Q: What does DFT-r2SCAN give for the (10-1) surface of CrTa11N12 (space group C2)?
A: The work function is 4.54 eV.

Q: What does DFT-r2SCAN give for a PrPdSb(11-24) slab (space group P63/mmc)?
A: The surface energy is 0.96 J m⁻².

Q: What does r2SCAN+U give for NiMnV4O12 (space group P-1)?
A: The theoretical energy gap is 1.66 eV.

Q: What does DFT-r2SCAN give for MnFe3Co4 (space group Im-3m)?
A: The maximum local magnetic moment is 3.30 μB, the magnetisation μ_0M is 2.39 T, the absolute DOS spin polarization at E_F is 63 % and the min(E_non-FM) − E_FM is 198 meV per magnetic atom.

Q: What does DFT-r2SCAN give for MnIr2 (space group C2/m)?
A: The shear modulus of elasticity is 159 GPa and the elastic modulus (E) is 394 GPa.

Task: estimate the DFT-r2SCAN result for DyMnOs (space group Cmcm) (remark: 4f moments left out).
Answer: maximum local magnetic moment 3.42 μB, magnetisation μ_0M 0.00 T, absolute DOS spin polarization at E_F 0.00 % and min(E_non-FM) − E_FM -121 meV per magnetic atom

Task: estimate the r2SCAN+rVV10 result for Sc3Zr2Sb3 (space group P63/mcm).
Answer: average vacancy-set energy 1.99 eV

Task: estimate the DFT-HSE06 result for CsCdP (space group P63/mmc).
Answer: theoretical energy gap 0.98 eV